Simulation summary

GGA-PBEsol gives MgZr3N4 (I4/mmm) a bulk modulus of 243 GPa.
GGA-PBEsol predicts that intermetallic Ru₅IrNi₃ (P31m, trigonal) has a bulk modulus of 298 GPa.
GGA-PBEsol gives MgNa₂SiSe₄ (I-42m, tetragonal) a bulk modulus of 33 GPa.
EAM (force field) predicts that intermetallic Zr₂PdNi₃Al₂ (P3m1, trigonal) has a bulk modulus of 115 GPa.